Simulation summary

Crystal & System & Method & Remark & Result \\
\hline
a-HfO2 (6.7 OH/nm²) & inhibitor layer of p-toluidine (bound by toluidine + OH* → C7H8N* + H2O), simulation cell cross-section 1.19 nm² & r²SCAN+rVV10 & this method missed its lab check on layers' densities and losses; one patch of a glass that a learned potential made; the full layer is unfavourable at 200 °C and 100 Pa & θ_sat, until sites run out or further molecules gain over 0.5 eV less than the first 4.2 molecules per nm² \\
a-SiO2 (4.1 OH/nm²) & reaction [C6H5O3P]H* + MoO2Cl2 → [C6H5O3P]MoO2Cl* + HCl at a full inhibitor layer of phenylphosphonic acid (bound by PhPO3H2 + OH* → PC6H6O3* + H2O; 3.4 per nm²), less one molecule per cell,, 1.45 nm² supercell, gas pressure 10 Pa & transition-state theory on ωB97M-V//r²SCAN+rVV10 & not checked against measurements; a chelated product may be lower; one patch of a glass that a learned potential made; the slab has a lower form; with estimated vibrations & lg(k_rev/s⁻¹), T = 400 °C 11.2 \\